Computed values

## thallium rhenium chloride (Tl2ReCl6) (Fm-3m, no. 225), (111) slab, 11.2 Å thick film
PBEsol results
remark: not the ground state
ionization energy: 5.54 eV